Ti incorporated on the vanadium sublattice (Ti_V) in scheelite-type O₄ScV (I4₁/a) (1 in 8) was studied in mTASK, where its net spin moment of the cell equals 1 μB and its largest spin moment on one atom equals 0.131 μB.
Within HSE, Co incorporated on the Ni sublattice (Co_Ni) in BaIrNiSi₂ (I-4m2) (1 in 5) is found to have a substitution energy of 0.22 eV.